* ordered PbHf0.5Zr0.5O3 (R-3): r²SCAN (remark: doubtful: the cell and its end members may not have kept one structure) mixing energy relative to PbZrO3 and PbHfO3 in the R-3c structure 0.047 meV/atom